{"formula": "Ti2NbRh3", "sg": "P4/mmm", "case": "neutral Rh-on-Ti antisite, 24-atom cell", "xc": "DFT-HSE06", "density of states within about 0.4 eV of the Fermi level [states/eV per atom]": 0.461}
{"formula": "Hf₂Zr₂TiSe₁₀", "sg": "P3m1", "case": "neutral Ti-on-Hf antisite (site 1 of 2), 45-atom cell, from the pure elements", "xc": "rVV10", "defect formation energy [eV]": 0.70}
{"formula": "K4V2O7", "sg": "C2/m", "case": "Se substituting for O (site 1 of 3), 14.3% Se", "xc": "DFT-HSE06", "lattice constant b [Å]": 6.440, "lattice constant c [Å]": 8.206, "mean distance from the doped site to its 2 nearest neighbours [Å]": 2.433, "change in volume per atom [%]": 17.24}
{"formula": "Ba₅CaMg₄", "sg": "P4/mmm", "case": "(101) slab, 16.7 Å film", "xc": "DFT (LDA)", "density of states within about 0.2 eV of the Fermi level [states/eV per atom]": 1.002}
{"formula": "Li₂RaGeTe₂Se₂", "sg": "Fmm2", "xc": "LAK", "remark": "doubtful: it includes the strain energy of another functional's geometry", "energy of formation [eV per atom]": -1.08}
{"formula": "VW₃Pd₂", "sg": "P4mm", "xc": "PET-OMat-S (machine-learned potential)", "bulk modulus [GPa]": 227}
{"formula": "HfZrSn", "sg": "Pnma", "case": "neutral Hf-on-Sn antisite, 24-atom cell, from the pure elements", "xc": "DFT-PBEsol", "defect formation energy [eV]": 1.80}
{"formula": "Ag₁₁CuSn₃Sb", "sg": "Pmm2", "case": "neutral Ag vacancy defect (site 2 of 6), 32-atom cell, from the pure elements", "xc": "DFT-r2SCAN", "defect formation energy [eV]": 0.16}
{"formula": "La₃FeAl₃Si₂", "sg": "P31m", "xc": "BEEF-vdW", "density of states within about 0.4 eV of the Fermi level [states/eV per atom]": 0.594}
{"formula": "MoCrC2", "sg": "P-3m1", "xc": "r2SCAN+rVV10", "density of states within about 0.4 eV of the Fermi level [states/eV per atom]": 0.477}
{"formula": "Ba₂Zr₃O₈", "sg": "C2/m", "case": "neutral O vacancy defect (site 1 of 3), 26-atom cell, from the pure elements", "xc": "DFT-PBEsol", "defect formation energy [eV]": 6.50}
{"formula": "YPdGe₂", "sg": "C2/m", "case": "Pt replacing Pd, 1 in 8", "xc": "DFT-r2SCAN", "remark": "doubtful: the cells may differ in a second way, such as a distortion that only some of them made, so their differences needn't come from the stated change", "density of states within about 0.4 eV of the Fermi level [states/eV per atom]": 0.302}
{"formula": "Sc3Zr", "sg": "Pmmn", "xc": "MACE-MPA-0 (machine-learned potential)", "bulk modulus [GPa]": 52}
{"formula": "Hf₂S₃Se", "sg": "P3̄m1", "case": "2D sheet, 1 layer", "xc": "rev-vdW-DF2", "ionization potential [eV]": 6.27}
{"formula": "Ru4FeIr4", "sg": "I4/mmm", "case": "(101) surface, 13.6 Å film", "xc": "DFT-PBEsol", "work function [eV]": 5.04}
{"formula": "Al₅BN₃As₃", "sg": "P3m1", "case": "O replacing N (site 1 of 3), 1 in 12", "xc": "HSE12", "density of states within about 0.4 eV of the Fermi level [states/eV per atom]": 0.066}